Computed values

Formula  Symmetry  System  experiment  Theory  Result
titanium ruthenium silicide TiRu4Si3  Im-3m, No. 229  -  -  DFT-r2SCAN  density ρ 8.75 g/cm3; E_hull (compound itself excluded from the hull) 9 meV/atom; cohesive energy 6.29 eV/atom
yttrium titanium iridium oxide Y7TiIr16O48  P31m, No. 157  -  -  DFT-r2SCAN  density ρ 8.57 g/cm3; E_hull (compound itself excluded from the hull) 101 meV/atom; cohesive energy 5.57 eV/atom; DOS at the Fermi level 0.25 per eV per atom
Ca2 Mn1 Mo7 Na1 O32 Sr5  P-4, No. 81  -  -  r2SCAN+rVV10  density ρ 4.46 g/cm3; E_hull (compound itself excluded from the hull) 28 meV/atom; cohesive energy 5.79 eV/atom
zinc aluminum phosphide Zn3Al2P4  P-42c, No. 112  -  -  DFT-r2SCAN  density ρ 3.63 g/cm3; E_hull (compound itself excluded from the hull) 105 meV/atom; cohesive energy 3.18 eV/atom; DOS at the Fermi level 0.01 per eV per atom
Cs2LuYSi2S8  C2  -  -  DFT-r2SCAN  density ρ 3.49 g/cm3; E_hull (compound itself excluded from the hull) 45 meV/atom; cohesive energy 4.66 eV/atom
strontium titanium tin oxide Sr14Ti15SnO45  P4, No. 75  no spin  -  DFT-HSE06  density ρ 5.16 g/cm3
Ta2CS2  P-3c1  -  -  r2SCAN+rVV10  density ρ 8.86 g/cm3; E_hull (compound itself excluded from the hull) 22 meV/atom; cohesive energy 7.18 eV/atom; DOS at the Fermi level 0.27 per eV per atom
Lu5 S2 Se6  P4_332, No. 212  -  -  r2SCAN+rVV10  density ρ 6.82 g/cm3; E_hull (compound itself excluded from the hull) 92 meV/atom; cohesive energy 5.47 eV/atom; DOS at the Fermi level 0.41 per eV per atom
dicalcium ferrite  Ima2, No. 46  -  Ca2Fe2O5 (srebrodolskite, Pnma): density = 4.03 g/cm³ (calculated from X-ray cell)  DFT-r2SCAN  density ρ 4.07 g/cm3; E_hull (compound itself excluded from the hull) -41 meV/atom; cohesive energy 5.50 eV/atom
Tl2Mg12Zn12Te13Se13  R3  -  -  HSEsol  density ρ 4.80 g/cm3; E_hull (compound itself excluded from the hull) 66 meV/atom
F15 Ga15 O17 Pd1  P2, No. 3  -  -  r2SCAN+rVV10  density ρ 5.52 g/cm3; E_hull (compound itself excluded from the hull) 42 meV/atom; cohesive energy 4.62 eV/atom
ScThN2  R-3m  -  -  DFT-r2SCAN  density ρ 8.80 g/cm3; cohesive energy 6.68 eV/atom; DOS at the Fermi level 0.272 per eV per atom